Relaxed structures from a DFT study of these cases:
- an O vacancy with added 2 H near the interface of amorphous HfO2 on amorphous SiO2 (model 2)
- an O vacancy near the interface of amorphous HfO2 on amorphous SiO2 (model 2)

They can include metastable forms and reference structures, such as a clean host or a free molecule. Learned potentials proposed many of the starting structures, and made any amorphous part.

A periodic cell (H2Hf40O149Si35, charge +2), relaxed in r2SCAN:
226
Lattice="11 0 0 0 11 0 0 0 24.807" pbc="T T T"
O 3.134 1.675 0.022
O 2.48 5.817 0.025
Hf 7.721 1.783 0.268
O 7.24 8.076 0.486
O 4.929 9.411 0.45
O 2.409 9.888 0.451
Hf 1.403 0.747 0.638
O 0.784 7.637 0.69
O 8.715 3.339 1.027
Hf 6.642 4.524 1.084
O 5.334 6.175 1.225
Hf 8.65 9.312 1.235
O 4.548 3.845 1.496
Hf 10.523 4.2 1.466
Hf 4.514 1.867 1.629
O 0.302 2.224 1.604
O 8.267 0.25 1.684
Hf 3.364 5.547 1.726
Hf 5.404 8.076 1.819
O 6.542 2.23 2.014
O 3.369 7.728 2.02
Hf 1.534 8.712 2.121
O 1.538 4.511 2.199
O 0.649 10.69 2.217
O 9.989 8.601 2.42
O 2.738 1.272 2.612
O 7.395 5.186 2.713
O 6.822 9.294 2.834
O 5.101 0.342 2.938
O 10.233 5.566 2.945
Hf 7.077 0.448 3.3
Hf 0.654 1.389 3.496
O 1.18 7.288 3.631
O 3.208 5.506 3.874
O 5.397 7.298 3.913
Hf 1.132 5.187 4.038
Hf 10.118 7.395 3.966
O 10.857 3.196 4.241
O 2.283 9.716 4.15
Hf 3.611 0.263 4.335
Hf 7.295 5.558 4.575
O 7.541 1.831 4.714
O 8.238 7.397 4.666
O 10.236 0.765 4.846
O 7.93 10.222 4.897
O 5.567 4.53 5.036
Hf 6.529 8.696 4.966
O 1.944 1.405 5.058
O 4.414 2.012 5.053
O 10.719 8.947 5.243
O 4.971 10.029 5.276
Hf 4.388 6.184 5.354
O 8.162 4.115 5.497
O 10.795 6.054 5.452
Hf 9.439 2.585 5.638
Hf 6.145 2.742 5.934
O 1.79 4.467 5.885
Hf 1.651 9.006 5.902
O 6.371 6.775 6.121
Hf 2.814 2.808 6.231
O 3.076 7.551 6.185
Hf 9.479 10.37 6.156
O 2.845 10.454 6.843
O 6.481 9.037 7.018
O 5.979 0.968 7.055
O 8.873 1.06 7.188
O 4.486 3.213 7.244
O 10.105 3.699 7.245
Hf 0.217 5.423 7.243
O 4.409 5.733 7.484
O 0.371 10.133 7.457
Hf 4.901 10.256 7.48
O 9.075 8.863 7.58
Hf 7.552 7.428 7.741
O 1.029 7.47 7.673
O 1.897 2.173 7.845
O 7.139 3.303 7.77
O 9.391 6.267 7.94
Hf 3.027 6.878 8.214
O 1.914 5.054 8.403
Hf 1.765 0.23 8.596
Hf 7.271 1.227 8.662
O 3.984 8.614 8.733
Hf 5.313 4.161 8.778
Hf 8.723 4.474 8.806
O 6.955 5.612 8.785
Hf 10.675 8.581 8.784
O 6.079 10.6 9.118
O 3.631 0.486 9.179
O 7.194 8.115 9.514
Hf 1.465 3.421 9.566
O 10.726 4.533 9.58
O 5.885 2.405 9.726
O 0.465 1.505 9.755
O 8.695 2.536 9.832
O 1.633 9.491 9.898
O 3.502 3.418 10.023
O 8.084 0.16 10.322
O 4.994 5.471 10.345
O 10.217 9.909 10.291
O 2.74 6.833 10.429
O 10.874 7.339 10.416
H 1.765 6.787 10.53
H 8.114 2.746 10.585
O 8.605 5.381 10.716
Hf 3.511 8.909 10.756
Hf 6.595 9.639 10.803
Hf 9.93 0.839 10.894
Hf 4.44 1.455 10.869
Hf 6.746 6.494 10.874
O 5.269 8.018 11.167
O 4.638 10.419 11.31
Hf 10.56 5.349 11.468
Hf 3.485 4.902 11.595
O 2.651 1.665 11.818
O 7.857 8.022 11.838
Hf 0.248 8.903 11.817
O 10.003 3.353 11.981
O 6.063 1.267 12.096
O 0.412 0.274 12.263
O 4.782 3.733 12.617
O 2.194 8.98 12.567
O 8.695 1.3 12.729
O 6.369 5.804 12.693
O 0.358 6.977 12.768
O 7.258 10.111 12.884
Si 1.655 1.116 12.963
O 7.497 3.509 12.98
Si 7.15 0.74 13.091
Si 8.963 2.907 13.124
O 9.78 9.27 13.078
O 2.748 5.851 13.202
Si 8.261 8.79 13.185
Si 6.121 4.356 13.325
O 0.349 4.813 13.702
Si 1.313 6.156 13.835
O 1.113 2.312 13.9
O 2.462 0.136 13.968
Si 2.379 9.546 14.132
O 7.875 8.065 14.543
O 6.912 1.059 14.629
O 9.662 3.035 14.568
Si 0.236 3.445 14.611
O 3.726 8.887 14.671
O 6.052 4.367 14.937
O 1.108 9.205 15.092
O 1.346 6.708 15.355
O 8.293 5.675 15.596
O 5.926 9.862 15.709
Si 8.478 7.284 15.834
Si 6.074 0.449 15.871
O 10.012 7.722 15.93
O 4.59 1.099 15.956
Si 4.64 8.918 15.999
O 0.726 3.863 16.068
Si 7.102 4.682 16.133
Si 0.591 7.983 16.065
O 5.157 7.436 16.302
O 7.665 3.31 16.763
O 2.617 2.42 17.019
O 6.883 0.843 17.207
O 7.629 7.678 17.158
O 3.785 9.463 17.248
Si 4.065 1.815 17.329
O 6.341 5.408 17.356
Si 1.36 3.32 17.453
Si 6.176 6.994 17.485
O 0.872 8.233 17.637
Si 6.816 2.37 17.773
O 5.248 2.834 17.772
O 0.154 2.553 18.233
O 1.921 4.473 18.45
O 3.924 0.751 18.533
Si 3.585 10.193 18.684
O 5.577 7.381 18.898
Si 0.798 9.037 19.074
O 2.068 10.01 19.132
O 7.434 2.369 19.235
O 10.523 10.034 19.204
O 9.61 4.315 19.555
Si 10.584 3.006 19.691
O 4.543 9.588 19.819
Si 2.059 4.38 20.076
O 8.143 10.915 20.13
Si 5.205 8.191 20.232
Si 8.133 1.502 20.393
O 9.719 1.873 20.427
O 0.797 8.081 20.381
Si 9.457 10.003 20.424
O 3.51 3.84 20.527
O 7.849 6.2 20.506
O 9.031 8.464 20.482
O 0.89 3.366 20.588
O 1.845 5.812 20.733
Si 9.07 5.177 20.822
O 6.532 8.488 21.079
O 4.251 7.282 21.155
Si 7.895 7.654 21.24
O 10.292 6.068 21.33
Si 0.724 6.785 21.35
O 5.939 4.147 21.61
O 7.334 1.907 21.739
Si 4.362 3.953 21.892
O 10.057 10.402 21.873
O 8.55 4.199 22.006
Si 7.18 3.414 22.342
O 4.22 2.48 22.62
O 3.895 5.27 22.74
Si 4.293 6.867 22.72
O 8.22 7.534 22.829
O 1.011 7.03 22.919
O 3.873 10.751 23.206
O 5.769 6.951 23.355
Si 9.996 10.849 23.413
O 3.473 8.07 23.487
O 8.844 0.938 23.746
Si 4.243 1.265 23.662
O 0.412 0.511 23.822
O 6.871 3.281 23.937
Si 7.236 7.03 24.004
Si 3.67 9.483 24.261
Si 1.03 6.436 24.437
O 9.656 9.621 24.434
O 5.536 1.213 24.685
O 10.932 5.249 24.697
O 7.674 5.652 24.654

A periodic cell (H2Hf40O149Si35, charge +4), relaxed in r2SCAN:
226
Lattice="11 0 0 0 11 0 0 0 24.807" pbc="T T T"
Hf 7.758 1.816 0.22
O 2.425 9.92 0.409
O 7.266 8.166 0.47
O 4.959 9.495 0.502
Hf 1.473 0.803 0.644
O 0.779 7.606 0.691
O 8.782 3.361 1.009
Hf 6.756 4.561 1.108
Hf 8.755 9.339 1.142
O 5.44 6.214 1.237
O 4.653 3.86 1.412
Hf 10.583 4.233 1.408
Hf 4.613 1.889 1.563
Hf 3.466 5.564 1.574
O 8.313 0.236 1.655
O 0.34 2.264 1.665
Hf 5.444 8.117 1.838
O 3.401 7.757 1.9
O 6.63 2.24 1.986
Hf 1.6 8.73 2.034
O 1.616 4.535 2.134
O 0.702 10.71 2.218
O 9.976 8.587 2.436
O 2.82 1.294 2.543
O 7.454 5.142 2.81
O 5.215 0.377 2.908
O 6.814 9.305 2.919
O 10.347 5.553 2.95
Hf 7.18 0.451 3.292
Hf 0.683 1.387 3.511
O 3.334 5.683 3.626
O 1.235 7.386 3.723
Hf 10.128 7.358 3.933
Hf 1.326 5.204 3.97
O 5.375 7.3 3.954
O 2.424 9.633 3.981
Hf 3.668 0.211 4.194
O 0.14 3.207 4.492
O 7.626 1.947 4.71
Hf 7.371 5.52 4.67
O 10.204 0.796 4.808
O 8.276 7.383 4.752
O 2.025 1.216 5.011
O 4.451 1.93 5.026
Hf 6.473 8.68 4.996
O 7.851 10.262 4.973
O 5.678 4.429 5.158
Hf 4.336 6.004 5.327
O 10.722 8.936 5.27
O 4.891 10.011 5.333
O 10.997 6.03 5.435
O 8.559 4.311 5.594
O 2.511 4.522 5.565
Hf 1.714 8.787 5.602
Hf 9.549 2.612 5.739
Hf 6.131 2.545 5.929
Hf 2.86 2.712 6.137
O 6.332 6.718 6.153
O 3.009 7.344 6.189
Hf 9.469 10.385 6.153
O 2.654 10.167 6.875
O 6.008 0.861 7.096
O 6.311 8.988 7.108
O 8.868 1.107 7.158
O 4.443 3.074 7.283
Hf 0.021 5.671 7.286
O 10.306 3.679 7.549
O 8.914 8.852 7.546
Hf 4.754 10.207 7.514
O 4.39 5.682 7.624
O 0.068 10.214 7.615
O 1.714 2.07 7.663
O 7.17 3.284 7.727
Hf 7.435 7.41 7.762
O 0.913 7.503 7.805
O 1.76 4.981 8.136
O 9.296 6.311 8.059
Hf 2.913 6.793 8.265
Hf 1.616 0.093 8.549
Hf 5.438 4.186 8.593
Hf 7.267 1.255 8.717
O 6.977 5.572 8.832
O 3.889 8.548 8.777
Hf 10.472 8.617 8.808
O 3.524 0.489 8.984
Hf 8.711 4.336 8.957
Hf 1.035 3.314 9.115
O 5.854 10.727 9.311
O 7.059 8.085 9.562
O 5.702 2.402 9.651
O 8.772 2.456 9.715
O 0.433 1.454 9.754
O 10.704 4.713 9.794
O 1.568 9.486 9.959
O 7.991 0.099 10.302
O 10.132 9.971 10.312
O 5.035 5.097 10.379
O 2.775 6.651 10.425
O 10.575 7.435 10.531
Hf 4.537 1.068 10.648
O 2.378 3.696 10.649
Hf 9.761 0.919 10.843
O 8.461 5.399 10.834
Hf 3.348 8.637 10.772
Hf 6.638 6.448 10.915
Hf 6.483 9.549 10.863
O 5.177 7.854 11.235
H 2.461 2.429 11.409
O 4.492 10.192 11.36
Hf 10.277 5.563 11.511
Hf 3.514 5.019 11.594
O 2.722 1.517 11.795
Hf 0.15 8.989 11.828
O 7.784 7.965 11.89
O 6.014 1.162 12.017
O 9.898 3.508 12.009
O 0.376 0.256 12.239
O 2.104 8.889 12.617
O 8.631 1.351 12.703
O 6.218 5.828 12.75
O 4.606 3.87 12.824
O 0.231 7.007 12.87
O 7.207 10.094 12.876
Si 1.619 1.007 12.969
Si 7.106 0.731 13.065
Si 8.881 2.968 13.127
O 7.386 3.529 13.104
O 9.7 9.288 13.115
Si 8.195 8.773 13.219
O 2.756 6.127 13.391
Si 6.025 4.396 13.455
O 0.554 4.762 13.614
O 1.148 2.292 13.797
O 2.482 0.066 13.938
Si 1.159 6.235 13.951
H 3.408 6.572 13.965
Si 2.34 9.481 14.156
O 9.695 3.066 14.524
O 6.833 1.069 14.584
Si 0.28 3.414 14.557
O 7.805 8.062 14.578
O 3.652 8.75 14.717
O 5.993 4.479 15.058
O 1.066 9.222 15.127
O 1.23 6.721 15.464
O 8.287 5.717 15.663
O 5.848 9.867 15.651
Si 6.015 0.454 15.846
O 4.539 1.111 15.939
Si 8.425 7.333 15.893
O 0.779 3.849 15.998
O 9.946 7.819 15.972
Si 4.61 8.898 16.037
Si 0.515 8.058 16.148
Si 7.104 4.721 16.225
O 5.141 7.418 16.342
O 7.669 3.318 16.767
O 2.593 2.408 17.04
O 6.855 0.845 17.162
O 7.586 7.743 17.208
Si 4.056 1.835 17.327
O 3.777 9.476 17.277
Si 1.356 3.349 17.438
O 6.381 5.438 17.474
Si 6.159 7.019 17.559
O 5.245 2.863 17.723
O 0.848 8.294 17.689
Si 6.802 2.365 17.76
O 0.113 2.633 18.193
O 1.929 4.521 18.401
O 3.982 0.777 18.536
Si 3.585 10.237 18.71
O 5.539 7.445 18.94
Si 0.793 9.137 19.106
O 2.05 10.123 19.112
O 7.39 2.359 19.231
O 10.504 10.111 19.198
O 9.575 4.381 19.529
Si 10.562 3.081 19.662
O 4.499 9.626 19.873
Si 2.064 4.444 20.036
O 8.14 10.961 20.193
Si 5.195 8.246 20.286
Si 8.131 1.553 20.407
O 9.712 1.94 20.4
O 0.823 8.185 20.405
Si 9.472 10.072 20.445
O 0.878 3.446 20.541
O 3.509 3.888 20.493
O 7.85 6.282 20.502
O 9.048 8.535 20.518
O 1.859 5.888 20.675
Si 9.072 5.257 20.801
O 6.532 8.553 21.114
O 4.269 7.309 21.199
O 10.312 6.137 21.284
Si 0.743 6.853 21.319
Si 7.902 7.724 21.256
O 5.957 4.189 21.584
O 7.371 1.981 21.768
Si 4.378 3.974 21.85
O 10.154 10.477 21.855
O 8.565 4.294 22.005
Si 7.205 3.497 22.338
O 4.257 2.485 22.555
O 3.916 5.269 22.73
Si 4.337 6.858 22.747
O 8.244 7.585 22.843
O 1.027 7.097 22.889
O 3.942 10.755 23.186
O 5.824 6.886 23.378
Si 10.096 10.902 23.395
O 3.558 8.076 23.539
Si 4.3 1.281 23.603
O 8.88 0.911 23.749
O 0.468 0.638 23.828
O 6.928 3.372 23.946
Si 7.284 7.063 24.025
Si 3.733 9.512 24.264
Si 1.044 6.455 24.378
O 9.84 9.637 24.406
O 5.611 1.253 24.618
O 10.966 5.25 24.624
O 7.805 5.743 24.745
O 2.5 5.842 24.734
O 3.205 1.689 24.788

A periodic cell (H2Hf40O149Si35, charge +4), relaxed in r2SCAN:
226
Lattice="11 0 0 0 11 0 0 0 24.807" pbc="T T T"
Hf 7.759 1.815 0.221
O 2.425 9.917 0.41
O 7.263 8.162 0.471
O 4.958 9.494 0.505
Hf 1.474 0.8 0.646
O 0.778 7.603 0.689
O 8.783 3.36 1.011
Hf 6.757 4.559 1.109
O 5.441 6.212 1.239
Hf 8.748 9.335 1.15
O 4.653 3.858 1.412
Hf 10.584 4.231 1.409
Hf 4.614 1.886 1.563
Hf 3.466 5.561 1.574
O 8.314 0.237 1.657
O 0.34 2.262 1.666
Hf 5.444 8.114 1.839
O 3.4 7.754 1.899
O 6.63 2.24 1.988
Hf 1.599 8.727 2.033
O 1.617 4.533 2.135
O 0.703 10.708 2.219
O 9.978 8.584 2.437
O 2.821 1.293 2.544
O 7.454 5.139 2.813
O 5.216 0.374 2.909
O 6.821 9.303 2.915
O 10.348 5.551 2.952
Hf 7.181 0.452 3.294
Hf 0.683 1.385 3.512
O 3.336 5.68 3.626
O 1.237 7.384 3.724
Hf 10.129 7.355 3.934
Hf 1.327 5.201 3.972
O 5.373 7.304 3.954
O 2.427 9.63 3.979
Hf 3.669 0.209 4.193
O 0.142 3.205 4.495
O 7.627 1.949 4.713
Hf 7.374 5.517 4.672
O 10.204 0.794 4.809
O 8.276 7.382 4.751
O 2.026 1.211 5.012
O 4.45 1.929 5.025
Hf 6.474 8.679 4.997
O 7.85 10.262 4.974
O 5.681 4.427 5.16
Hf 4.338 6.002 5.328
O 10.723 8.935 5.271
O 4.891 10.009 5.334
O 0 6.03 5.437
O 8.568 4.314 5.596
O 2.513 4.519 5.565
Hf 1.715 8.782 5.598
Hf 9.549 2.611 5.741
Hf 6.128 2.542 5.93
Hf 2.858 2.709 6.137
O 6.333 6.716 6.152
O 3.009 7.34 6.19
Hf 9.469 10.383 6.154
O 2.652 10.162 6.875
O 6.007 0.857 7.097
O 6.31 8.985 7.109
O 8.868 1.105 7.16
O 4.442 3.071 7.283
Hf 0.019 5.669 7.287
O 8.913 8.848 7.546
Hf 4.753 10.203 7.514
O 10.306 3.676 7.552
O 4.39 5.679 7.624
O 0.064 10.213 7.618
O 1.712 2.067 7.662
O 7.17 3.282 7.726
Hf 7.434 7.407 7.764
O 0.912 7.499 7.807
O 1.758 4.977 8.136
O 9.296 6.309 8.06
Hf 2.912 6.79 8.265
Hf 1.615 0.09 8.549
Hf 5.438 4.183 8.594
Hf 7.267 1.252 8.717
O 6.977 5.569 8.833
O 3.889 8.545 8.778
Hf 10.471 8.614 8.809
O 3.524 0.487 8.983
Hf 8.711 4.333 8.959
Hf 1.034 3.311 9.115
O 5.852 10.725 9.312
O 7.058 8.083 9.563
O 5.702 2.4 9.651
O 8.771 2.453 9.717
O 0.433 1.45 9.755
O 10.704 4.709 9.796
O 1.566 9.483 9.958
O 7.99 0.096 10.302
O 10.13 9.967 10.315
O 5.034 5.094 10.379
O 2.774 6.647 10.425
O 10.574 7.432 10.532
Hf 4.536 1.064 10.647
O 2.379 3.692 10.648
Hf 9.761 0.915 10.844
O 8.46 5.396 10.835
Hf 3.346 8.634 10.772
Hf 6.637 6.445 10.915
Hf 6.482 9.547 10.864
O 5.175 7.851 11.236
H 2.461 2.424 11.41
O 4.49 10.189 11.36
Hf 10.275 5.56 11.512
Hf 3.513 5.016 11.595
O 2.721 1.512 11.796
Hf 0.149 8.986 11.83
O 7.783 7.961 11.891
O 6.015 1.156 12.015
O 9.896 3.506 12.01
O 0.376 0.251 12.24
O 2.103 8.886 12.617
O 8.631 1.348 12.704
O 4.604 3.866 12.824
O 6.217 5.824 12.75
O 0.228 7.003 12.873
O 7.207 10.09 12.877
Si 1.618 1.002 12.97
Si 7.106 0.727 13.065
Si 8.88 2.965 13.128
O 7.383 3.524 13.104
O 9.699 9.284 13.117
Si 8.194 8.769 13.22
O 2.754 6.126 13.39
Si 6.023 4.392 13.456
O 0.556 4.757 13.615
O 1.145 2.287 13.799
O 2.482 0.061 13.94
Si 1.158 6.231 13.952
H 3.406 6.58 13.958
Si 2.339 9.476 14.157
O 9.693 3.064 14.525
O 6.83 1.065 14.584
Si 0.279 3.41 14.558
O 7.803 8.057 14.579
O 3.65 8.743 14.717
O 5.993 4.476 15.058
O 1.065 9.217 15.128
O 1.227 6.717 15.465
O 8.288 5.713 15.665
O 5.846 9.862 15.65
Si 6.013 0.45 15.846
O 4.537 1.107 15.938
Si 8.424 7.329 15.895
O 0.778 3.844 15.999
O 9.944 7.819 15.973
Si 4.608 8.893 16.037
Si 0.513 8.054 16.15
Si 7.103 4.717 16.226
O 5.141 7.414 16.343
O 7.668 3.314 16.767
O 2.591 2.401 17.04
O 6.853 0.841 17.161
O 7.584 7.739 17.209
Si 4.055 1.83 17.327
O 3.775 9.471 17.277
Si 1.355 3.344 17.439
O 6.38 5.433 17.475
Si 6.157 7.015 17.56
O 5.244 2.859 17.722
O 0.847 8.291 17.69
Si 6.801 2.36 17.76
O 0.111 2.628 18.194
O 1.929 4.515 18.401
O 3.982 0.772 18.536
Si 3.584 10.232 18.71
O 5.537 7.439 18.941
Si 0.792 9.134 19.107
O 2.05 10.12 19.113
O 7.388 2.354 19.231
O 10.504 10.109 19.2
O 9.575 4.377 19.53
Si 10.561 3.077 19.663
O 4.498 9.622 19.873
Si 2.063 4.44 20.036
O 8.139 10.957 20.195
Si 5.194 8.242 20.287
Si 8.13 1.549 20.408
O 9.71 1.937 20.402
O 0.822 8.182 20.406
Si 9.471 10.067 20.447
O 0.878 3.442 20.542
O 3.509 3.884 20.494
O 7.849 6.278 20.502
O 9.047 8.531 20.518
O 1.858 5.885 20.673
Si 9.072 5.253 20.802
O 6.531 8.549 21.114
O 4.267 7.306 21.201
O 10.312 6.134 21.286
Si 0.743 6.849 21.318
Si 7.901 7.72 21.257
O 5.956 4.187 21.585
O 7.369 1.978 21.768
Si 4.378 3.971 21.851
O 10.152 10.471 21.859
O 8.565 4.291 22.006
Si 7.204 3.494 22.339
O 4.257 2.482 22.556
O 3.915 5.266 22.73
Si 4.337 6.855 22.749
O 8.244 7.581 22.843
O 1.029 7.093 22.889
O 3.943 10.752 23.187
O 5.824 6.88 23.378
Si 10.093 10.899 23.399
O 3.56 8.073 23.542
Si 4.301 1.278 23.604
O 8.881 0.914 23.748
O 0.467 0.629 23.832
O 6.928 3.37 23.948
Si 7.284 7.059 24.026
Si 3.734 9.509 24.266
Si 1.044 6.452 24.378
O 9.829 9.637 24.411
O 5.611 1.25 24.619
O 10.966 5.247 24.625
O 7.806 5.741 24.747
O 2.5 5.838 24.735
O 3.205 1.686 24.788

A periodic cell (H2Hf40O149Si35, charge +4), relaxed in r2SCAN:
226
Lattice="11 0 0 0 11 0 0 0 24.807" pbc="T T T"
O 7.885 5.767 0.015
Hf 7.785 1.764 0.162
O 2.411 9.919 0.324
O 7.33 8.249 0.457
O 4.957 9.538 0.506
Hf 1.494 0.838 0.643
O 0.852 7.505 0.744
O 8.957 3.208 0.816
Hf 8.893 9.503 0.796
Hf 6.725 4.537 1.071
O 5.462 6.203 1.241
Hf 10.609 4.247 1.341
O 4.598 3.864 1.389
Hf 4.663 1.895 1.466
Hf 3.462 5.574 1.566
O 8.29 0.232 1.733
O 0.41 2.289 1.696
O 6.668 2.386 1.749
Hf 5.463 8.131 1.811
O 3.443 7.784 1.884
Hf 1.65 8.75 1.983
O 1.607 4.573 2.101
O 0.695 10.711 2.18
O 9.797 8.66 2.311
O 2.893 1.222 2.435
O 7.492 4.971 2.786
O 10.33 5.585 2.875
O 5.318 0.6 2.972
O 6.557 9.338 3.052
Hf 7.241 0.331 3.402
Hf 0.585 1.364 3.515
O 3.272 5.731 3.614
O 1.186 7.437 3.659
Hf 10.059 7.426 3.788
Hf 1.274 5.243 3.936
O 2.446 9.638 3.922
O 5.404 7.158 3.959
Hf 3.675 0.245 4.122
O 0.067 3.189 4.503
Hf 7.333 5.502 4.609
O 8.226 7.358 4.638
O 7.572 1.935 4.737
O 10.092 0.78 4.771
O 1.99 1.211 4.927
Hf 6.391 8.619 5.029
O 7.816 10.168 5.036
O 4.375 1.906 5.085
O 5.636 4.391 5.124
O 10.692 8.969 5.202
Hf 4.301 5.945 5.313
O 4.829 9.994 5.329
O 10.945 6.086 5.371
O 2.467 4.503 5.514
Hf 1.686 8.775 5.511
O 8.527 4.333 5.599
Hf 9.471 2.612 5.737
Hf 6.066 2.532 5.952
Hf 2.786 2.698 6.133
O 2.966 7.324 6.146
O 6.33 6.663 6.173
Hf 9.454 10.355 6.183
O 2.563 10.137 6.856
O 5.955 0.834 7.099
O 6.212 8.931 7.137
O 8.822 1.087 7.16
Hf 10.936 5.668 7.214
O 4.364 3.082 7.302
O 8.854 8.809 7.53
Hf 4.678 10.187 7.495
O 1.625 2.031 7.628
O 10.243 3.675 7.562
O 10.987 10.186 7.642
O 7.107 3.272 7.731
O 4.347 5.674 7.656
Hf 7.379 7.369 7.783
O 0.83 7.481 7.784
O 1.673 4.97 8.074
O 9.244 6.29 8.074
Hf 2.84 6.799 8.201
Hf 1.548 0.065 8.544
Hf 5.385 4.165 8.63
Hf 7.226 1.221 8.71
O 3.809 8.538 8.763
Hf 10.4 8.567 8.827
O 6.932 5.545 8.882
O 3.463 0.462 8.963
Hf 8.677 4.322 9
Hf 0.958 3.311 9.08
O 5.801 10.69 9.309
O 7.048 8.044 9.594
O 0.385 1.442 9.736
O 5.668 2.355 9.65
O 8.716 2.425 9.706
O 10.648 4.681 9.837
O 1.516 9.458 9.972
O 7.924 0.073 10.323
O 10.087 9.955 10.314
O 2.715 6.617 10.351
O 5.045 4.99 10.482
O 10.515 7.405 10.542
Hf 4.509 1.012 10.611
O 2.304 3.72 10.617
Hf 9.719 0.909 10.844
Hf 3.303 8.622 10.771
O 8.423 5.353 10.903
Hf 6.599 6.403 10.946
Hf 6.455 9.507 10.862
O 5.111 7.784 11.2
H 2.435 2.451 11.334
O 4.467 10.147 11.357
Hf 3.367 5.12 11.538
Hf 10.246 5.524 11.578
O 2.713 1.549 11.749
Hf 0.116 8.971 11.837
O 7.718 7.944 11.927
O 9.895 3.378 11.995
O 5.907 1.176 12.085
O 0.332 0.314 12.237
O 2.094 8.909 12.615
O 8.556 1.298 12.689
O 6.167 5.797 12.802
Si 1.587 1.068 12.929
O 0.173 7.055 12.858
O 7.116 10.069 12.902
O 4.666 3.772 13.036
Si 7.034 0.707 13.082
Si 8.896 2.876 13.144
O 9.639 9.34 13.085
O 7.444 3.549 13.159
O 2.552 5.863 13.181
Si 8.156 8.776 13.233
Si 6.139 4.425 13.585
O 1.211 2.429 13.707
H 4.253 3.149 13.651
O 0.211 4.849 13.668
O 2.443 0.126 13.901
Si 1.146 6.214 13.878
Si 2.362 9.529 14.143
O 9.707 2.897 14.548
Si 0.239 3.434 14.534
O 6.849 1.097 14.609
O 7.83 8.043 14.597
O 3.714 8.916 14.723
O 1.101 9.26 15.126
O 6.1 4.45 15.177
O 1.263 6.741 15.388
O 5.916 9.921 15.731
O 8.359 5.734 15.751
Si 6.071 0.506 15.907
O 0.827 3.866 15.944
Si 8.485 7.363 15.922
O 4.598 1.187 15.981
O 9.996 7.863 15.979
Si 0.579 8.057 16.112
Si 4.649 8.957 16.051
Si 7.188 4.76 16.36
O 5.189 7.48 16.356
O 7.75 3.382 16.965
O 2.644 2.468 17.058
O 6.908 0.913 17.22
O 7.646 7.801 17.227
O 3.838 9.515 17.319
Si 4.096 1.886 17.379
Si 1.393 3.415 17.402
O 6.419 5.518 17.549
Si 6.205 7.106 17.574
O 0.926 8.283 17.662
O 5.281 2.911 17.799
Si 6.832 2.403 17.883
O 0.139 2.712 18.15
O 1.955 4.596 18.366
O 4.012 0.816 18.575
Si 3.621 10.27 18.743
O 5.613 7.569 18.954
Si 0.845 9.134 19.068
O 2.075 10.154 19.105
O 10.535 10.086 19.16
O 7.337 2.345 19.392
O 9.583 4.417 19.534
Si 10.603 3.139 19.628
O 4.506 9.676 19.944
Si 2.118 4.493 19.998
O 8.212 10.972 20.23
O 9.784 1.964 20.344
Si 5.253 8.311 20.324
O 3.565 3.914 20.427
O 0.881 8.204 20.388
Si 9.554 10.087 20.444
Si 8.222 1.555 20.475
O 0.924 3.501 20.499
O 7.891 6.337 20.542
O 9.126 8.563 20.602
O 1.936 5.921 20.679
Si 9.117 5.306 20.812
O 4.367 7.308 21.209
O 6.589 8.618 21.165
O 10.381 6.159 21.273
Si 0.81 6.881 21.314
Si 7.949 7.771 21.31
O 6.034 4.082 21.512
Si 4.443 3.939 21.782
O 10.267 10.57 21.822
O 7.625 1.966 21.939
O 8.616 4.357 22.028
Si 7.284 3.518 22.357
O 4.272 2.442 22.454
O 4.032 5.232 22.69
Si 4.427 6.828 22.748
O 1.091 7.131 22.885
O 8.308 7.617 22.894
O 3.957 10.72 23.12
O 5.911 6.844 23.397
Si 10.217 10.764 23.405
Si 4.309 1.254 23.522
O 3.647 8.044 23.547
O 0.334 0.825 23.888
O 6.949 3.41 23.946
O 8.74 0.219 24.022
Si 7.356 7.067 24.076
Si 3.756 9.508 24.231
O 10.347 9.407 24.303
Si 1.108 6.435 24.351
O 5.63 1.234 24.512
O 0.034 5.22 24.539
O 3.22 1.678 24.702
O 2.574 5.821 24.676
